* Ta3NbW2Cu2 (space group Pmm2): OFR2 near-Fermi-level density of states (DOS, window half-width ≈ 0.2 eV) 0.870 states/eV per atom
* YCuMnGe2 (space group I-4m2): PBEsol near-Fermi-level density of states (DOS, window half-width ≈ 0.2 eV) 0.527 states/eV per atom, spin polarisation near the Fermi level -26.09 %, GH 56.25 GPa, modulus of elasticity (Hill average) 144.0 GPa, elastic constant C11 173.5 GPa, elastic constant C12 60.79 GPa